At the r²SCAN with independent particles and G0W0's gap level, B1 sodium chloride (on the r2SCAN structure) shows an electronic permittivity of 2.28. Experiment gives it an electronic permittivity of 2.25 (table mostly at 300 K). According to r²SCAN+D3, BaHo₂O₅Zn (space group Pnma) has an electronic permittivity of 4.22.